Computed values

NbPt (space group R-3m) | DFT (PBEsol) | K_0: 241 GPa
Ba6 Mn1 Ni1 (space group P3̄1c) | r2SCAN meta-GGA (remark: not the ground state) | K_0: 11 GPa